Simulation summary

r²SCAN+rVV10 run on bare (110) face of tungsten, reaction Ta(NtBu)(NMe2)3 → Ta(NtBu)(NMe2)2* + NMe2* (Ta(NtBu)(NMe2)3 = (tert-butylimido)tris(dimethylamido)tantalum) at a full inhibitor layer of aniline (bound by aniline → C6H6N* + ½ H2; 2.7 per nm²), 1.48 nm² of surface per supercell (remark: the inhibitors move aside, over an unknown barrier) finished: transition-state Bader charge of the reacting W atom = 0.36 e, transition-state Bader charge of the reacting Ta atom = 2.42 e, transition-state Bader charge of the reacting N atom = -1.17 e